First-principles data

[PBEsol ΔSCF on r2SCAN+rVV10 geometries] amorphous SiO2 with 4.1 Si-CH3 per nm², C atom (in a molecule with no bond to the surface; bonded to 2 H, N and C; one of 4 alike) of intact adsorbed Zr(NEtMe)4, coverage 0.69 per nm² (remark: not checked against measurements; one small patch, and a learned potential made the glass): core-level C 1s binding-energy shift (relative to C bonded to 2 H, N and C in gaseous Zr(NEtMe)4) = -0.79 eV
[r2SCAN ΔSCF] C (Fd-3m), N on C's site, charge -1, atom: C with 1 N at 1.44 Å and 3 C at 1.52 to 1.56 Å, 1.4 Å from the defect (remark: such values missed their lab check): C 1s core-level shift relative to the perfect crystal = 0.06 eV, initial-state C 1s binding-energy shift with respect to the pristine crystal = 0.02 eV, final-state term of the C 1s CLS (referenced to the defect-free bulk) = 0.04 eV
[HSE06 ΔSCF on r2SCAN+rVV10 geometries] clean a-Al2O3 slab, C atom (in C2H6Al; bonded to 3 H and Al) of reacted AlMe3 (split into C2H6Al (on Al and O) and CH3 (on Al)), adsorbed at an areal density of 0.90/nm² (remark: not checked against measurements; one small patch, and a learned potential made the glass; other products may be lower): C 1s core-level shift with respect to C bound to 3 H and Al in gaseous TMA = 0.33 eV
[r2SCAN ΔSCF on r2SCAN+rVV10 geometries] (0001) face of ruthenium with 25% of its hcp hollows filled by oxygen in a 2×2 superstructure, C atom (bonded to 3 H and Si; C-Si 1.86 Å; one of 2 alike) of intact adsorbed SiMe3(NMe2), adsorbed at an areal density of 0.99/nm² (remark: not checked against measurements; the hole is probably overscreened in this small cell): C 1s core-level shift vs. C bound to 3 H and Si in gas-phase DMATMS after adding the work function of the adsorbate-free surface = -0.11 eV, electronic relaxation component of the C 1s core-electron binding energy (CEBE) shift from C coordinated by 3 H and one Si in gas-phase N,N-dimethyltrimethylsilylamine, corrected by adding the adsorbate-free substrate's work function = -1.46 eV